Simulation summary

Within r²SCAN + T-matrix and Boltzmann transport, the point defect Pt_Ge in diamond-cubic Ge [Fd-3m] (neutral, 1e20 defects/cm³, 300 K, relaxation-time approximation) (remark: this method missed its lab check; rough, as its electronic state depends on the k-points) is found to have a frequency at which the cumulative κL reaches 50% of its total of 2.7 THz and a phonon MFP Λ at κ_cum/κL = 50% of 47 nm. Within LAK + defect scattering theory, the point defect Ni_Ag in Ag [Fm-3m] is found to have a residual resistivity per atomic percent in the dilute limit of 0.639 μΩ cm per at.%. The reaction O-H* + HfCl4 → O-HfCl3* + HCl on SiOCH, modeled as methylated amorphous SiO2 with 2.8 Si-CH3 and 1.4 OH per nm² (1.45 nm² cell, gas at 10 Pa) was studied in transition-state theory on r²SCAN+rVV10 (remark: not checked against measurements; one patch of a glass that a learned potential made; the slab may have a lower form), where its Arrhenius activation energy for product desorption into the gas phase at 250 °C equals 0.25 eV, its log10 of the pre-exponential factor for product desorption in s⁻¹ at 250 °C equals 14.0 and its log10 k_des (k_des in s⁻¹) for the gaseous product at 250 °C equals 11.6. Within RPBE//rev-vdW-DF2, the bond-breaking step that turns adsorbed CH3CHCHC into adsorbed CH2CHCHC plus hydrogen adatom on Al/Ir-terminated IrAl(110) (remark: not checked against measurements) is found to have a ΔE_rxn (species adsorbed separately) of -0.25 eV.